{"formula": "tetragonal PdSe", "sg": "#84", "case": "positive charge carriers (holes)", "xc": "r²SCAN + SOC", "remark": "The undoped crystal's own electrons and holes change the coefficient by 10 μV/K or more up to 10²⁰ per cm³ at 300 K, up to 10²¹ at 600 K and up to 10²¹ at 900 K, and the second set's often at heavier doping and lower temperature too. Those values, of which some even have their sign reversed, hang on the overlap, and on giving electrons and holes the same relaxation time. r2SCAN can close a real gap. HSE06 gives these bands a gap of 0.29 eV", "Seebeck coefficient at 600 K and a carrier concentration of 1e+18 cm⁻³ [μV/K]": -8, "Seebeck coefficient at 600 K and a carrier concentration of 1e+19 cm⁻³ [μV/K]": -4, "Seebeck coefficient at 600 K and a carrier concentration of 1e+20 cm⁻³ [μV/K]": 30, "Seebeck coefficient at 600 K and a carrier concentration of 1e+21 cm⁻³ [μV/K]": 102}